Crystal  Symmetry  Case  Theory  Remark  Result
AgAlS2  P3m1  -3% biaxial strain in the (0001) plane  PET-MAD-S 1.6 (machine-learned potential)  -  strain energy E_s 17.52 meV per atom; avg. in-plane stress (+ = tension) -5.423 GPa
tetragonal CaWO4  -  under +2.25% shear between [110] and [001]  HSE06 hybrid DFT  -  theoretical bandgap energy 5.8 eV
Cu2Ag2In  Cm  -  PET-OMAD-S (machine-learned potential)  doubtful: it relaxed to a cell whose proportions differ from the given one's by over 8%  mean atomic volume 15 Å³ per atom
Al2Si2O7  C2/m  -  SevenNet-l3i5 (machine-learned potential)  -  bulk modulus B 186 GPa
1T-PtS2  -  1.5 GPa  M06-SX  -  theoretical minimum direct band gap 1.685 eV
Pt5Ag3  R-3m  -  PET-MAD-S 1.6 (machine-learned potential)  -  mean atomic volume 16 Å³ per atom
CuSe  C2/m  -  rVV10  -  near-Fermi-level density of states (DOS, window half-width ≈ 0.4 eV) 0.384 states/eV per atom; frequency of the highest optical mode at Γ in the computed cell 246.7 cm⁻¹
Co3PtSi4  R3  -  r2SCAN meta-GGA  -  formation energy from the elements -0.4 eV per atom
Rb2SeSO5  P1  -  DFT-LDA  -  theoretical minimum direct band gap 3.871 eV
Zr4Zn3In  P4/mmm  -  SevenNet-0 (machine-learned potential)  -  lowest zone-centre optic mode frequency (negative when imaginary) 81.58 cm⁻¹
Ga2Al2N3As  Cmm2  -  RPA@r2SCAN  -  formation energy from the elements -0.6 eV per atom
Zr2MoAu  Fm-3m  +2% biaxial strain in the (001) plane  EAM (force field)  -  lowest zone-centre optic mode frequency (negative when imaginary) 100.1 cm⁻¹
Li4MgN2  R-3m  -  HSE06 hybrid DFT  -  theoretical bandgap energy 1.1 eV
NaAu2AlF6  R-3  using the NaAg2AlF6 cell parameters  r2SCAN meta-GGA  -  lowest zone-centre optic mode frequency (negative when imaginary) -45.93 cm⁻¹; direction-averaged optical dielectric constant 3.098; orientationally averaged refractive index in the long-wavelength limit 1.760
KCuCl2  I-42d  -  MS1  -  mean atomic volume 25 Å³ per atom
Ca2LaSe3  Immm  -  r2SCAN meta-GGA  -  near-Fermi-level density of states (DOS, window half-width ≈ 0.2 eV) 0.350 states/eV per atom
SeO3  R-3c  -  GGA-PBEsol  -  mean κ_lat (T = 300 K) 30.15 W/m·K; κ_lat ⊥ c at 300 K 24.80 W/m·K; κ_L along the c axis at 300 K 40.85 W/m·K; direction-averaged lattice contribution to the thermal conductivity at 300 K with every element isotopically pure 30.83 W/m·K
LaYCu2O4  P-3m1  -  r2SCAN meta-GGA  -  unit-cell parameter a 3.696 Å; cell length c 11.31 Å; density 5.198 g/cm³; average nearest-neighbor distance ⟨d_NN⟩ 1.942 Å
Ta2MoAlN2  P4/nmm  -  PBEsol+DMFT  -  largest local d moment surviving at long times in the paramagnet 0.000 Bohr magnetons; largest equal-time local magnetic moment of any d shell 1.708 Bohr magnetons; quasiparticle mass renormalisation 1.024
InGa3P3As  Amm2  +1% uniaxial strain along [001]  r2SCAN meta-GGA  -  strain energy E_s 0.608 meV per atom; applied uniaxial stress (σ > 0 for tension) 0.886 GPa
RbTaF6  Fm-3m  +2% axial strain in the [001] direction  HSE06 hybrid DFT  -  theoretical minimum direct band gap 8.786 eV
B2NAs  R3m  using the B2NP cell parameters  GGA-PBEsol  without LO-TO splitting  ω_max(Γ) 1139 cm⁻¹
Cu2SnS3  Imm2  3 GPa  GGA-PBEsol  -  near-Fermi-level density of states (DOS, window half-width ≈ 0.2 eV) 0.053 states/eV per atom
VSn2S6  R-3  -  r2SCAN+D3(BJ)  -  density 4.155 g/cm³; average nearest-neighbor distance ⟨d_NN⟩ 2.423 Å; unit-cell parameter a 6.228 Å; cell length c 17.16 Å; mean distance d_avg of the 6 nearest atoms from the V site 2.382 Å